1. FeCo2Pd (P4/mmm), lattice parameters set to FeCo2Ni values: DFT-PBEsol calculated band gap Eg 0.0 eV